First-principles data

| compound | symmetry | system | method | result |
|---|---|---|---|---|
| triclinic In<sub>2</sub>Se<sub>5</sub>S | P1, triclinic | [001] axis strained uniaxially by +2% | LDA | lowest Γ-point phonon frequency excluding acoustic modes (imaginary reported as negative) 33.26 cm^-1 |
| BeAg2GeS4 | I-42m | - | HSE | lowest Γ-point phonon frequency excluding acoustic modes (imaginary reported as negative) 53.91 cm^-1 |
| monoclinic InGa<sub>3</sub>P<sub>2</sub>Sb<sub>2</sub> | Pm, monoclinic | - | HSE | lowest Γ-point phonon frequency excluding acoustic modes (imaginary reported as negative) 26.11 cm^-1 |
| LuCu4In | F-43m | +3.6% biaxial strain in the (001) plane, other dimensions held | r²SCAN | lowest Γ-point phonon frequency excluding acoustic modes (imaginary reported as negative) 98.04 cm^-1 |
| rhombohedral Pb<sub>3</sub>Ta<sub>2</sub>O<sub>8</sub> (lead tantalum oxide) | R-3m, rhombohedral | - | r²SCAN | lowest Γ-point phonon frequency excluding acoustic modes (imaginary reported as negative) -43.14 cm^-1 |
| hexagonal tungsten disilicide | P6<sub>4</sub>22, hexagonal | - | SevenNet-0 (machine-learned potential) | lowest Γ-point phonon frequency excluding acoustic modes (imaginary reported as negative) 72.28 cm^-1 |
| MgZn4Se4Te | Imm2 | - | r²SCAN | lowest Γ-point phonon frequency excluding acoustic modes (imaginary reported as negative) 42.21 cm^-1; average κ<sub>L</sub> at 300 K 9.708 W/(m K); average lattice thermal conductivity of the isotopically pure crystal at 300 K 10.15 W/(m K) |
| Mg3Au3Ge | R-3m | - | HSE | lowest Γ-point phonon frequency excluding acoustic modes (imaginary reported as negative) -28.64 cm^-1 |